Crystal, System, Functional, O-H bond length in the transition state (breaking bond) [angstrom], "abs(ν_imag) at the TS, rigid slab [1/cm]", "Q_ads^TS (Bader, net) [e]", "ZPE correction to E_a,fwd [eV]"
surface decomposition of H₂O* to OH* + H* on the Si termination of Mo₃Si(110), -, rev-vdW-DF2, 1.34, 1341, -0.54, -0.20
elementary step H₂O* → OH* + H* on Br-covered Mo(110) with 6.2 preadsorbed Br atoms per nm², 1.12 nm² surface supercell, rev-vdW-DF2, 1.21, 1253, -0.36, -0.18
decomposition of surface-bound CH₃CHOH to surface-bound CH₃CHO and hydrogen adatom on Co(0001), -, rev-vdW-DF2, 1.35, 1292, -0.43, -0.24
decomposition of surface-bound CHOH to surface-bound HCO and hydrogen adatom on Rh(211), -, rev-vdW-DF2, 1.49, 1033, -0.21, -0.26
"cleavage of hydrogen from surface-bound COOH, with CO₂ and H both staying adsorbed, on C54-TiSi₂(111) terminated by silicon", -, rev-vdW-DF2, 1.46, 1056, -1.33, -0.20
elementary step Mo(OH)Cl₄* + * → MoOCl₄* + H* on tetragonal MoSi₂(112) with Si termination, -, rev-vdW-DF2, 1.21, 1051, -1.46, -0.18
COOH* → CO₂* + H* on the Al-terminated θ-CuAl₂(001) surface, -, rev-vdW-DF2, 1.33, 1462, -1.64, -0.19
surface dissociation step COH* + * → CO* + H* on Co/Si-terminated CoSi₂(110), -, rev-vdW-DF2, 1.14, 563, -0.34, -0.18